DFT results

Compound & Theory & Calculated band gap [eV] \\
\hline
tetragonal cesium pertechnetate & DFT-HSE06 & 5.1 \\